First-principles data

CdTiPt6 (P4/mmm) | PET-OMat-S (machine-learned potential) | cell volume per atom: 15.9 A^3/atom